Calculated properties

compound	symmetry	system	method	remark	result
α-quartz SiO2	P3221	F on O's site next to Sn on Si's site, net spin 1 μB at charge 0 and 0 μB at charge -1, in a metastable form at charge -1	HSE06	it has rearranged away from the named sites; such values missed their lab check	E(q = 0, Req of q = -1) − E(q = 0, Req of q = 0) 1.27 eV; electron–phonon coupling strength (Huang–Rhys factor) in charge state 0, from the geometry of charge state -1 65; ħω_eff, charge state q = 0, along the 0/-1 configuration coordinate 15 meV; E(q = -1, Req of q = 0) − E(q = -1, Req of q = -1) 1.40 eV; electron–phonon coupling strength (Huang–Rhys factor) in charge state -1, from the geometry of charge state 0 58; ħω_eff, charge state q = -1, along the 0/-1 configuration coordinate 19 meV
NbC	Fm-3m	B migration by the interstitial mechanism	PBEsol on rescaled r²SCAN geometries	not checked against measurements	activation barrier for 3D migration neglecting zero-point vibrational energy 1.49 eV; activation energy for three-dimensional migration including r2SCAN zero-point energy 1.48 eV
monoclinic HfO2	-	aluminum on the hafnium site complexed with scandium on the hafnium site (Al_Hf–Sc_Hf), charge -1, spin 1/2, about C1 symmetry, nucleus: Hf with 7 O at 2.04 to 2.25 Å, 6.7 Å from the atom with the most spin	DD-PBE0 on HSE06 geometries	this charge is never the stable one	local spin population from Voronoi analysis 0.000 electrons
SrO-terminated (001) surface of tetragonal SrTiO3, bare before adsorbing 5.0 HCl per nm²	-	in-plane supercell area: 1.21 nm2	RPBE//r²SCAN+rVV10	a rebuilt layer, which a real surface needn't reach	vacuum level shift relative to the unmodified surface, referenced to the electrostatic potential deep in the slab 2.59 eV
H at an interstitial site in a-InGaZnO4	-	realization no. 8 of the 168-atom cell	HSE06 + transition-state theory with r²SCAN prefactors	a learned potential made the glass; the activation energy is too high, to judge by measurements; corrected for the glass's own relaxation	log10(D [cm²/s]) (q = +1, T = 100 °C) -18.9; log10(D [cm²/s]) (q = +1, T = 200 °C) -15.3
CoCl2(10-14) + 1 CoCl2 unit	-	reaction Co(DME)* + 2 Cl* → CoCl2(DME)(g) (DME = 1,2-dimethoxyethane) at the added Co atom (originally bonded to 4 Cl), in-plane supercell area: 1.49 nm2	rev-vdW-DF2//r²SCAN+rVV10	not checked against measurements	energy cost of releasing the etch product from the surface into the gas phase 1.56 eV
interstitial Si near the interface of HfO2/SiO2 on Si(001)	-	0.4 Å into the amorphous SiO2 from interface 2, the first interface of SiO2 with HfO2, bonded to 3 O + 1 Si at charge +2, bonded to 3 O + 1 Si at charge 0	r²SCAN	one site in one model; shallow levels aren't counted; includes a wider rearrangement of the stack	thermodynamically stable charge state across the entire band gap of Si 2 e
NiSi2	Fm-3m	randomly placed Cl atoms on Si sites, 5.8 per 100 lattice sites, or 9% of the Si sites	GGA-PBEsol	many defects may have changed form on relaxing	shortest Cl–Cl distance 2.82 Å; minimum interatomic distance r_min for Cl-Ni pairs 2.15 Å; minimum interatomic distance r_min for Cl-Si pairs 2.13 Å; shortest Ni–Ni distance 3.02 Å; minimum interatomic distance r_min for Ni-Si pairs 2.16 Å; shortest Si–Si distance 2.35 Å
amorphous ternary oxide containing indium and gallium in a mole ratio of 1 to 2	-	Ga atom (bonded to 4 O; 3.67 Å from the defect) at an O vacancy (charge +2; the missing O was bonded to 2 In and 1 Ga; nearest metals In at 2.2 Å, In at 2.3 Å, Ga at 2.8 Å, Ga at 3.3 Å and Ga at 3.5 Å)	HSE06 on r²SCAN geometries	such values missed their lab check; a learned potential made the glass; includes a lasting rearrangement of the glass	quadrupole interaction constant C_Q of the ⁷¹Ga nucleus 30.2 MHz
ferroelectric LiNbO3	R3c	Bi on Nb's site	DD-RSH-CAM	-	closest bismuth–oxygen distance, charge state +4 1.97 Å; Bi off-site displacement, q = +4 0.19 Å; closest bismuth–oxygen distance, charge state 0 2.01 Å; Bi off-site displacement, q = 0 0.09 Å; closest bismuth–oxygen distance, charge state -2 2.19 Å; Bi off-site displacement, q = -2 0.01 Å
a-InGaZnO (In:Ga:Zn = 2:3:1)	-	O atom (bonded to 3 Ga; 2.81 Å from the defect) at an O vacancy holding two H (charge +2; as one H on metal and a hydroxyl; the missing O was bonded to 1 In and 2 Ga; nearest metals Ga at 1.9 Å, In at 1.9 Å, Ga at 3.1 Å, Ga at 3.2 Å and Ga at 3.6 Å)	HSE06 on r²SCAN geometries	such values missed their lab check; a learned potential made the glass; includes a lasting rearrangement of the glass	electric quadrupole coupling constant C_Q of the O-17 nucleus -2.16 MHz
wurtzite GaN	P63mc	fluorine on the nitrogen site complexed with scandium on the gallium site (F_N–Sc_Ga), total spin moment of 1 μB in the +1 charge state and 0 μB in the 0 charge state	DD-r²SCAN	one charge is never the lowest (negative U); it has rearranged away from the named sites; such values missed their lab check	vertical optical ionization energy, electron to the conduction band, initial charge state 0 2.23 eV; vertical emission energy for radiative hole capture at charge state 0 1.46 eV; vertical photoionisation energy for hole release from charge state +1 3.68 eV
wurtzite AlN	P63mc	interstitial Al, charge +3, Cs symmetry	PBEsol at r²SCAN's lattice	-	shortest Al–N bond length at the defect 1.834 Å
otherwise clean GaSb(110) surface	-	reaction H2(g) + Cl* → H* + HCl(g) (exchange with a surface group; the molecule's H atom bonds to the surface group's Cl atom, and the rest of the molecule stays on the surface) at a surface Ga atom, H* on an Sb next to the site, 1.58 nm² cell	r²SCAN+rVV10	-	R(H-Cl) in the transition-state geometry, new bond 1.43 Å; d(H–H) at the TS (bond cleaved) 1.26 Å; d(Ga–Cl) at the TS (bond cleaved) 2.67 Å; lower bound on the imaginary mode frequency at the first-order saddle point 225 1/cm
zinc-blende GaP	-	tellurium on the phosphorus site complexed with a vacancy on the gallium sublattice (Te_P–V_Ga), charge -1, spin 1/2, about Cs symmetry, nucleus: P with 3 Ga at 2.31 to 2.33 Å, 3.73 Å from the atom with the most spin, mean of 2 alike	r²SCAN on HSE06 geometries	-	local spin population from Voronoi analysis 0.040 electrons
hafnium zirconium oxide HfZrO4	P21	potassium interstitial (K_i), atomically ordered alloy	HSE06	a lower state may be missing; the carriers may be the host's own; the host's gap may be too narrow; this method missed its lab check	E(+1/0) - E_VBM 4.70 eV; E_CBM - E(+1/0) 1.03 eV
thermal ALD of MoSi2 on Mo/Si-terminated tetragonal MoSi2(110) from Mo(CO)6, then Si2Cl6, then H2	-	doses: 10 Pa for 2 s then 100 Pa for 10 s then 100 Pa for 10 s, with 5 s purges	a mean-field microkinetic model on r²SCAN+rVV10//rev-vdW-DF2 (worse than guessing on published processes)	this model missed its lab check; growth from the precursor alone may be false; the model has no sink for the precursor's carbon, so any that stays limits growth; some by-products' volatility is assumed; unlimited, CVD-like growth from an endless supply of gas, with solid C favoured	net Mo atom uptake per ALD cycle at 300 °C 1.5 atoms/nm²; net Si atom uptake per ALD cycle at 300 °C 3.0 atoms/nm²
clean α-Al2O3(0001)	-	S atom (in F3S; bonded to 3 F, and to O of the surface) of reacted SF4 (split into F3S (on O) and F (on Al)), adsorption density 0.73 nm⁻²	r²SCAN ΔSCF on r²SCAN+rVV10 geometries	not checked against measurements; other products may be lower	initial-state contribution to the sulfur 2p3/2 chemical shift from sulfur with 4 bonded fluorine neighbours in SF4 vapour -0.43 eV
m-ZrO2	-	gallium on the zirconium site complexed with niobium on the zirconium site (Ga_Zr–Nb_Zr), charge -1, spin 1/2, about C1 symmetry, nucleus: O with 1 Nb at 1.99 Å, 1 Zr at 2.03 Å and 1 Ga at 2.09 Å, 1.99 Å from the atom with the most spin	HSE06	-	¹⁷O HFC principal value Aii (lowest in magnitude) -1.89 MHz; principal component of A(¹⁷O) with the second-largest magnitude 5.93 MHz; oxygen-17 hyperfine interaction tensor eigenvalue farthest from zero 6.79 MHz; core correction A1c to the ¹⁷O Fermi-contact hyperfine coupling -0.03 MHz
amorphous SiC:H with a hydrogen content of 42 at.% (simulation cell Si40C44H60)	-	reaction Si-CH3 + H2S → Si-SH + CH4 of one molecule with one Si-CH3 bond, at one 1.87 Å bond picked for a low transition state, with the attacked Si bonded to 1 H and 3 C, and the leaving C to 3 H and 1 Si at angles of 107°, 112° and 114° to the bond, with the molecule beside it, before it reacts	r²SCAN+rVV10	the glass is a bond-switching model	q_Bader(attacked Si) 2.71 e; Bader charge on the leaving C atom -0.75 e; Bader charge on the S atom of the molecule 0.05 e; transferred-H Bader charge -0.03 e
a-InGaZnO (In:Ga:Zn = 3:1:1)	-	In atom (bonded to 5 O; 3.46 Å from the defect) at interstitial H (charge -1; as H on metal; nearest metals In at 1.8 Å, In at 2.3 Å, In at 2.7 Å, In at 3.0 Å and Ga at 3.2 Å)	HSE06 on r²SCAN geometries	such values missed their lab check, which had only other elements; a learned potential made the glass; usually not the lowest form at this charge	nuclear quadrupole interaction constant C_Q(¹¹⁵In) -353 MHz
bond-breaking step Si2H6* → SiH3SiH2* + H* on bromine-precovered molybdenum (110), 3.6 Br nm⁻²	-	periodic surface cell of 1.12 square nanometres	harmonic transition-state theory on r²SCAN+rVV10//rev-vdW-DF2	the same calculation in rev-vdW-DF2 missed its lab check on clean surfaces' barriers; an adsorbate has partly split; it may split as it lands; may be too fast, as any rise to the separated fragments isn't counted; a reactant or product has no intact minimum; further bonds break past the saddle	log10 kf(200 °C) in s⁻¹ 13.0; log10 kf(300 °C) in s⁻¹ 13.1; log10 kf(400 °C) in s⁻¹ 13.1
(0001)-oriented wurtzite Al0.86B0.14N between short-circuited titanium-terminated TiN(111) electrodes	-	8 cation planes thick, ordered alloy with zigzag chains of the rarer cation, rock-salt TiN strained to fit the film, single domain, at the interface that the polarization points away from	r²SCAN+rVV10	not checked against measurements; an interface reacted	areal density of contacts between nitrogen in the film and titanium in the electrode 23.3 per nm²; minimum d(N–Ti) across the interface (film N, electrode Ti) 2.12 Å; mean contact distance between the film's nitrogen and the electrode's titanium atoms 2.34 Å; areal density of contacts between aluminum in the film and titanium in the electrode 21.5 per nm²; minimum d(Al–Ti) across the interface (film Al, electrode Ti) 2.61 Å; mean contact distance between the film's aluminum and the electrode's titanium atoms 2.92 Å
SiH3SiH2SiH2 on Ni/Si-terminated NiSi(111) in the presence of preadsorbed chlorine (6.9 × 10¹⁴ atoms/cm²)	-	periodic surface cell of 1.16 square nanometres	rev-vdW-DF2	-	Bader charge on the adsorbate (net) 0.09 e; adsorption-induced work function change -0.39 eV; maximum harmonic vibrational wavenumber of the adsorbate 2179 1/cm